Crystal & Case & Theory & Remark & Result \\
\hline
Ga DB backed by three N atoms near the interface of Si3N4 with the polar faces of Al0.25Ga0.75N & 0.6 Å into the Al0.25Ga0.75N from interface 1, the metal face, (0001), of Al0.25Ga0.75N against Si3N4, total charge +1, reaction: Ga-H + H on an anion → bare Ga + H2 & r2SCAN + transition-state theory with a kT/h prefactor & one path at one site in one model; not checked against measurements & order of magnitude, log10(k/s⁻¹), of the forward rate with zero-point vibrational energy correction at 125 °C -1.8; order of magnitude, log10(k/s⁻¹), of the forward rate with zero-point vibrational energy correction at 400 °C 4.4; log10(k_rev/s⁻¹) with zero-point energy correction at 125 °C 8.2; log10(k_rev/s⁻¹) with zero-point energy correction at 400 °C 10.4 \\
bare W(110) & (cyclopentadienyl)tris(dimethylamido)hafnium adsorbed on a full inhibitor layer of bis(dimethylamino)dimethylsilane (bound by SiMe2(NMe2)2 → SiC4H12N* + C2H6N*; 1.3 per nm²), 1.48 nm² cell, gas at 10 Pa & transition-state theory on r2SCAN+rVV10 & not checked against measurements; with estimated vibrations & base-10 logarithm of the equilibrium fractional coverage of the intact adsorbate at 250 °C, without reactions -8.8 \\
wurtzite CoO(0001) with 5.7 bridging OH per nm² (a model of native cobalt oxide) & reaction [C4H9S]* + MoCl5 → Cl* + [C4H9S]MoCl4 at a full inhibitor layer of butanethiol (bound by BuSH + OH* → C4H9S* + H2O; 5.7 per nm²), less one molecule per cell,, 1.40 nm² cell & optB88-vdW//r2SCAN+rVV10 & not checked against measurements; from a constrained structure, not a true saddle; its electronic state is in doubt; the top may be a constrained point on the way into the layer; this method nearly closes the oxide's gap & transition-state level, with the zero of energy at the separated reactants 0.23 eV \\
Si(100)-(2×1) with the dangling bond of every dimer atom saturated by one H & Cl atom (in Cl3In; bonded to In, and to Si of the surface) of reacted InCl3 (inserted into a surface Si-Si bond), coverage 0.85 per nm² & HSE06 ΔSCF on r2SCAN+rVV10 geometries & its lab check passed, but had no case like this; other products may be lower & EB(Cl 2p3/2) (adsorbate-free surface E_vac = 0, calibrated to one experimental line) 204.39 eV \\
the gas-phase reaction Lu(OH)3 → Lu(OH)2 + OH & - & PBE0-D3(BJ) & not checked against measurements & bond dissociation enthalpy at 298 K 479.6 kJ/mol; reaction entropy at a temperature of 298 K and a pressure of 1 bar 143 J/(mol K) \\
model ruthenium native oxide, disordered RuO2 on Ru(0001), OH density 3.8 per nm² & tricarbonyl(trimethylenemethane)ruthenium adsorbed on a full inhibitor layer of aniline (bound by aniline + OH* → C6H6N* + H2O; 3.8 per nm²), 1.57 nm² cell & transition-state theory on optB88-vdW//r2SCAN+rVV10 & not checked against measurements; its electronic state is in doubt; one patch of a glass that a learned potential made; with estimated vibrations & log10 of the molecular desorption rate constant in s⁻¹ at 150 °C 11.1; log10 of the molecular desorption rate constant in s⁻¹ at 250 °C 12.3 \\
monoclinic gallium(III) oxide & complex of O-site C and interstitial H, charge 0, spin 1/2, on the O site with 3 Ga at a mean 1.91 Å, about Cs symmetry, nucleus: C with 1 H at 1.08 Å and 3 Ga at 1.91 to 2.09 Å, part of the defect and with the most spin & HSE & this charge is never the stable one & isotropic HFCC for ¹³C 39.6 MHz; ¹³C anisotropic hyperfine parameter b (A∥ = a + 2b) 60.8 MHz; spin-up minus spin-down electron count in the atom's Voronoi cell 0.618 electrons; s-projected spin magnetization within the atom's PAW sphere 0.017 electrons; site-projected net spin of p character (PAW sphere) 0.339 electrons \\
the reaction CHNH2* → NH2* + CH* on Si-terminated TiSi(210) (axes b < c < a) & - & harmonic transition-state theory on RPBE//rev-vdW-DF2 & - & log10 of the forward rate constant in s⁻¹ at 200 °C 3.3; log10 of the forward rate constant in s⁻¹ at 300 °C 5.1; log10 of the forward rate constant in s⁻¹ at 400 °C 6.4; common logarithm of the rate constant of the back reaction in s⁻¹ per site, at 300 °C and unit coverages 2.8 \\